Computed values

When an In atom (neighbours O at 2.09, 2.12, 2.12, 2.22, 2.22 and 2.34 Å; nearest metal Ga at 3.13 Å; 4.75 Å from the defect) at an O vacancy (charge +1; the missing O was bonded to 1 In, 1 Ga and 1 Zn; nearest metals Zn at 1.7 Å, Ga at 2.1 Å, In at 2.5 Å, Ga at 3.2 Å and Ga at 3.5 Å) in amorphous InGaZnO₄ generated with a cooling rate of 270 K/ps is calculated with HSE06 on r2SCAN geometries (remark: not checked against measurements; a learned potential made the glass; this method's Ga and In couplings were 30 to 70% too small in two measured radicals; the isotropic part lacks core polarization; this form is never the stable one in HSE06), the A_iso(¹¹⁵In) is 61.0 MHz, the principal ¹¹⁵In hyperfine coupling constant of least magnitude is 57.5 MHz, the intermediate-magnitude principal value of the ¹¹⁵In hyperfine tensor is 57.9 MHz and the largest-magnitude principal value of the ¹¹⁵In hyperfine tensor is 67.5 MHz. We ran LAK on r2SCAN geometries on an In atom (neighbours O at 2.07, 2.19, 2.22 and 2.60 Å; nearest metal Ga at 2.89 Å; 3.34 Å from the defect) with the most spin in its sphere at an O vacancy holding one H (charge 0; as H on metal; the missing O was bonded to 3 In; nearest metals In at 1.9 Å, In at 2.1 Å, Ga at 3.2 Å, In at 3.3 Å and In at 3.5 Å) in In-Ga-O in the amorphous phase (In:Ga at. ratio 1:1) (remark: not checked against measurements; a learned potential made the glass; it may ionize in a larger cell; the isotropic part lacks core polarization; this form is never the stable one in HSE06) and found that its A_iso(¹¹⁵In) is 8032 MHz, its principal ¹¹⁵In hyperfine coupling constant of least magnitude is 7956 MHz, its intermediate-magnitude principal value of the ¹¹⁵In hyperfine tensor is 7956 MHz and its largest-magnitude principal value of the ¹¹⁵In hyperfine tensor is 8183 MHz. We ran DFT (r2SCAN) on an In atom (neighbours O at 2.05, 2.06, 2.10 and 2.15 Å; nearest metal Zn at 3.22 Å; 5.03 Å from the defect) at an O vacancy (charge +1; the missing O was bonded to 2 In and 1 Ga; nearest metals In at 1.9 Å, In at 2.1 Å, Ga at 2.3 Å, In at 3.3 Å and In at 3.7 Å) in amorphous indium gallium zinc oxide with an atomic ratio of In:Ga:Zn = 3:1:2 (remark: not checked against measurements; a learned potential made the glass; it may ionize in a larger cell; this method's Ga and In couplings were 30 to 70% too small in two measured radicals; the isotropic part lacks core polarization; this form is never the stable one in HSE06) and found that its A_iso(¹¹⁵In) is 77.5 MHz, its principal ¹¹⁵In hyperfine coupling constant of least magnitude is 76.4 MHz, its intermediate-magnitude principal value of the ¹¹⁵In hyperfine tensor is 76.7 MHz and its largest-magnitude principal value of the ¹¹⁵In hyperfine tensor is 79.4 MHz. We ran DFT (r2SCAN) on an In atom (neighbours O at 2.06, 2.08, 2.08, 2.18 and 2.22 Å; nearest metal Zn at 2.94 Å; 6.5 Å from the defect) at an O vacancy holding one H (charge 0; as H on metal; the missing O was bonded to 1 In and 2 Zn; nearest metals Zn at 1.8 Å, In at 2.2 Å, Zn at 2.5 Å, Zn at 2.8 Å and Zn at 3.0 Å) in amorphous indium gallium zinc oxide with an atomic ratio of In:Ga:Zn = 1:3:6 (remark: not checked against measurements; a learned potential made the glass; it may ionize in a larger cell; this method's Ga and In couplings were 30 to 70% too small in two measured radicals; the isotropic part lacks core polarization; this form is never the stable one in HSE06) and found that its A_iso(¹¹⁵In) is 118 MHz, its principal ¹¹⁵In hyperfine coupling constant of least magnitude is 118 MHz, its intermediate-magnitude principal value of the ¹¹⁵In hyperfine tensor is 118 MHz and its largest-magnitude principal value of the ¹¹⁵In hyperfine tensor is 120 MHz. When an In atom (neighbours O at 2.05, 2.06, 2.08 and 2.11 Å; nearest metal Zn at 3.23 Å; 2.56 Å from the defect) at an O vacancy holding two H (charge +1; as two H on metals; the missing O was bonded to 2 In and 1 Ga; nearest metals Ga at 1.7 Å, In at 2.1 Å, Zn at 3.1 Å, In at 3.3 Å and Zn at 3.3 Å) in amorphous indium gallium zinc oxide with an atomic ratio of In:Ga:Zn = 5:1:6 is calculated with HSE06 on r2SCAN geometries (remark: a learned potential made the glass; the structure isn't a minimum in HSE06; this method's Ga and In couplings were 30 to 70% too small in two measured radicals; the isotropic part lacks core polarization; this form is never the stable one in HSE06), the A_iso(¹¹⁵In) is -63.5 MHz, the principal ¹¹⁵In hyperfine coupling constant of least magnitude is -61.7 MHz, the intermediate-magnitude principal value of the ¹¹⁵In hyperfine tensor is -63.7 MHz and the largest-magnitude principal value of the ¹¹⁵In hyperfine tensor is -65.1 MHz. We ran DFT (r2SCAN) on an In atom (neighbours O at 2.09, 2.14, 2.14, 2.14 and 2.15 Å; nearest metal In at 3.13 Å; 5.09 Å from the defect) at an O vacancy (charge +1; the missing O was bonded to 3 In; nearest metals In at 1.9 Å, In at 2.0 Å, In at 2.1 Å, In at 3.5 Å and In at 3.8 Å) in In-Zn-O in the amorphous phase (In:Zn at. ratio 5:1) (remark: not checked against measurements; a learned potential made the glass; it may ionize in a larger cell; this method's Ga and In couplings were 30 to 70% too small in two measured radicals; the isotropic part lacks core polarization; this form is never the stable one in HSE06) and found that its A_iso(¹¹⁵In) is 138 MHz, its principal ¹¹⁵In hyperfine coupling constant of least magnitude is 136 MHz, its intermediate-magnitude principal value of the ¹¹⁵In hyperfine tensor is 136 MHz and its largest-magnitude principal value of the ¹¹⁵In hyperfine tensor is 142 MHz. When an In atom (neighbours O at 2.13, 2.18, 2.19, 2.20 and 2.60 Å; nearest metal Zn at 3.06 Å; 2.04 Å from the defect) with the most spin in its sphere at an O vacancy holding one H (charge 0; as H on metal; the missing O was bonded to 2 In, 1 Ga and 1 Zn; nearest metals In at 2.0 Å, In at 2.0 Å, In at 2.6 Å, In at 3.3 Å and Ga at 3.5 Å) in amorphous indium gallium zinc oxide with an atomic ratio of In:Ga:Zn = 5:1:3 is calculated with LAK on r2SCAN geometries (remark: not checked against measurements; a learned potential made the glass; the structure isn't a minimum in HSE06; it may ionize in a larger cell; the isotropic part lacks core polarization; this form is never the stable one in HSE06), the A_iso(¹¹⁵In) is 2840 MHz, the principal ¹¹⁵In hyperfine coupling constant of least magnitude is 2783 MHz, the intermediate-magnitude principal value of the ¹¹⁵In hyperfine tensor is 2787 MHz and the largest-magnitude principal value of the ¹¹⁵In hyperfine tensor is 2949 MHz. When an In atom (neighbours O at 2.08, 2.15, 2.17, 2.19, 2.21 and 2.28 Å; nearest metal Ga at 3.00 Å; 4.9 Å from the defect) at an O vacancy (charge +1; the missing O was bonded to 1 In, 1 Ga and 1 Zn; nearest metals Ga at 1.9 Å, In at 2.1 Å, Zn at 2.1 Å, Zn at 3.4 Å and Ga at 3.5 Å) in amorphous indium gallium zinc oxide with an atomic ratio of In:Ga:Zn = 1:2:1 is calculated with LAK on r2SCAN geometries (remark: not checked against measurements; a learned potential made the glass; the isotropic part lacks core polarization; this form is never the stable one in HSE06), the A_iso(¹¹⁵In) is 96.0 MHz, the principal ¹¹⁵In hyperfine coupling constant of least magnitude is 90.0 MHz, the intermediate-magnitude principal value of the ¹¹⁵In hyperfine tensor is 91.0 MHz and the largest-magnitude principal value of the ¹¹⁵In hyperfine tensor is 106 MHz. When an In atom (neighbours O at 2.16, 2.16, 2.19, 2.22, 2.24 and 2.31 Å; nearest metal Zn at 3.06 Å; 3.88 Å from the defect) at interstitial H (charge 0; as H on metal; nearest metals Zn at 1.7 Å, Zn at 1.7 Å, In at 2.8 Å, Zn at 3.0 Å and In at 3.0 Å) in In-Zn-O in the amorphous phase (In:Zn at. ratio 1:5) is calculated with HSE06 on r2SCAN geometries (remark: a learned potential made the glass; the structure isn't a minimum in HSE06; this method's Ga and In couplings were 30 to 70% too small in two measured radicals; the isotropic part lacks core polarization; this form is never the stable one in HSE06), the A_iso(¹¹⁵In) is -58.4 MHz, the principal ¹¹⁵In hyperfine coupling constant of least magnitude is -56.5 MHz, the intermediate-magnitude principal value of the ¹¹⁵In hyperfine tensor is -57.3 MHz and the largest-magnitude principal value of the ¹¹⁵In hyperfine tensor is -61.4 MHz. When an In atom (neighbours O at 2.04, 2.04, 2.05 and 2.07 Å; nearest metal Zn at 3.21 Å; 3.02 Å from the defect) at an O vacancy (charge +1; the missing O was bonded to 2 In and 1 Ga; nearest metals In at 2.3 Å, In at 2.4 Å, Ga at 2.9 Å, In at 3.0 Å and Zn at 3.4 Å) in amorphous indium gallium zinc oxide with an atomic ratio of In:Ga:Zn = 2:3:1 is calculated with HSE06 on r2SCAN geometries (remark: not checked against measurements; a learned potential made the glass; it may ionize in a larger cell; this method's Ga and In couplings were 30 to 70% too small in two measured radicals; the isotropic part lacks core polarization; this form is never the stable one in HSE06), the A_iso(¹¹⁵In) is 165 MHz, the principal ¹¹⁵In hyperfine coupling constant of least magnitude is 163 MHz, the intermediate-magnitude principal value of the ¹¹⁵In hyperfine tensor is 164 MHz and the largest-magnitude principal value of the ¹¹⁵In hyperfine tensor is 168 MHz. We ran HSE06 on r2SCAN geometries on an In atom (neighbours O at 2.10, 2.17, 2.24, 2.24, 2.25 and 2.40 Å; nearest metal Ga at 3.06 Å; 4.6 Å from the defect) at an O vacancy (charge +1; the missing O was bonded to 3 In and 1 Ga; nearest metals Ga at 1.8 Å, In at 2.3 Å, In at 2.6 Å, In at 2.7 Å and In at 3.7 Å) in amorphous indium gallium zinc oxide with an atomic ratio of In:Ga:Zn = 3:2:1 (remark: not checked against measurements; a learned potential made the glass; this method's Ga and In couplings were 30 to 70% too small in two measured radicals; the isotropic part lacks core polarization; this form is never the stable one in HSE06) and found that its A_iso(¹¹⁵In) is 95.0 MHz, its principal ¹¹⁵In hyperfine coupling constant of least magnitude is 94.0 MHz, its intermediate-magnitude principal value of the ¹¹⁵In hyperfine tensor is 94.0 MHz and its largest-magnitude principal value of the ¹¹⁵In hyperfine tensor is 99.0 MHz. We ran HSE06 on r2SCAN geometries on an In atom (neighbours O at 2.11, 2.11, 2.12, 2.14 and 2.17 Å; nearest metal In at 3.15 Å; 3.03 Å from the defect) at an O vacancy (charge +1; the missing O was bonded to 1 In and 2 Zn; nearest metals Zn at 1.8 Å, In at 1.9 Å, Zn at 1.9 Å, Zn at 2.9 Å and In at 3.0 Å) in amorphous In-Ga-Zn oxide (In:Ga:Zn = 1:1:4) (remark: not checked against measurements; a learned potential made the glass; this method's Ga and In couplings were 30 to 70% too small in two measured radicals; the isotropic part lacks core polarization; this form is never the stable one in HSE06) and found that its A_iso(¹¹⁵In) is -21.0 MHz, its principal ¹¹⁵In hyperfine coupling constant of least magnitude is -20.3 MHz, its intermediate-magnitude principal value of the ¹¹⁵In hyperfine tensor is -21.0 MHz and its largest-magnitude principal value of the ¹¹⁵In hyperfine tensor is -21.6 MHz. We ran DFT (r2SCAN) on an In atom (neighbours O at 2.07, 2.07, 2.08, 2.24 and 2.37 Å; nearest metal Zn at 3.10 Å; 3.65 Å from the defect) at an O vacancy (charge +1; the missing O was bonded to 2 In and 1 Zn; nearest metals In at 1.5 Å, In at 2.5 Å, Zn at 2.7 Å, Ga at 3.2 Å and In at 3.5 Å) in amorphous indium gallium zinc oxide with an atomic ratio of In:Ga:Zn = 3:1:1 (remark: not checked against measurements; a learned potential made the glass; this method's Ga and In couplings were 30 to 70% too small in two measured radicals; the isotropic part lacks core polarization; this form is never the stable one in HSE06) and found that its A_iso(¹¹⁵In) is 86.9 MHz, its principal ¹¹⁵In hyperfine coupling constant of least magnitude is 84.5 MHz, its intermediate-magnitude principal value of the ¹¹⁵In hyperfine tensor is 84.8 MHz and its largest-magnitude principal value of the ¹¹⁵In hyperfine tensor is 91.4 MHz. We ran HSE06 on r2SCAN geometries on an In atom (neighbours O at 2.06, 2.10, 2.13, 2.19 and 2.33 Å; nearest metal Ga at 3.03 Å; 4.63 Å from the defect) at an O vacancy (charge +1; the missing O was bonded to 1 In and 2 Ga; nearest metals Ga at 2.0 Å, In at 2.1 Å, Ga at 2.6 Å, Ga at 2.9 Å and In at 3.6 Å) in In-Ga-O in the amorphous phase (In:Ga at. ratio 2:1) (remark: not checked against measurements; a learned potential made the glass; the structure isn't a minimum in HSE06; it may ionize in a larger cell; this method's Ga and In couplings were 30 to 70% too small in two measured radicals; the isotropic part lacks core polarization; this form is never the stable one in HSE06) and found that its A_iso(¹¹⁵In) is 177 MHz, its principal ¹¹⁵In hyperfine coupling constant of least magnitude is 175 MHz, its intermediate-magnitude principal value of the ¹¹⁵In hyperfine tensor is 176 MHz and its largest-magnitude principal value of the ¹¹⁵In hyperfine tensor is 179 MHz. We ran LAK on r2SCAN geometries on an In atom (neighbours O at 2.05, 2.14, 2.20, 2.21 and 2.32 Å; nearest metal Zn at 3.02 Å; 2.32 Å from the defect) at an O vacancy (charge +1; the missing O was bonded to 1 In, 1 Ga and 1 Zn; nearest metals Ga at 2.0 Å, Zn at 2.2 Å, In at 2.3 Å, In at 2.9 Å and Zn at 3.2 Å) in amorphous In-Ga-Zn oxide (In:Ga:Zn = 2:1:3) (remark: not checked against measurements; a learned potential made the glass; the isotropic part lacks core polarization; this form is never the stable one in HSE06) and found that its A_iso(¹¹⁵In) is 132 MHz, its principal ¹¹⁵In hyperfine coupling constant of least magnitude is 125 MHz, its intermediate-magnitude principal value of the ¹¹⁵In hyperfine tensor is 125 MHz and its largest-magnitude principal value of the ¹¹⁵In hyperfine tensor is 147 MHz. We ran DFT (r2SCAN) on an In atom (neighbours O at 2.04, 2.11, 2.16 and 2.29 Å; nearest metal Zn at 2.83 Å; 2.13 Å from the defect) with the most spin in its sphere at an O vacancy (charge +1; the missing O was bonded to 4 In; nearest metals In at 1.9 Å, In at 2.1 Å, In at 2.5 Å, Zn at 2.9 Å and In at 2.9 Å) in In-Zn-O in the amorphous phase (In:Zn at. ratio 1:2) (remark: not checked against measurements; a learned potential made the glass; it may ionize in a larger cell; this method's Ga and In couplings were 30 to 70% too small in two measured radicals; the isotropic part lacks core polarization; this form is never the stable one in HSE06) and found that its A_iso(¹¹⁵In) is 1855 MHz, its principal ¹¹⁵In hyperfine coupling constant of least magnitude is 1797 MHz, its intermediate-magnitude principal value of the ¹¹⁵In hyperfine tensor is 1802 MHz and its largest-magnitude principal value of the ¹¹⁵In hyperfine tensor is 1965 MHz.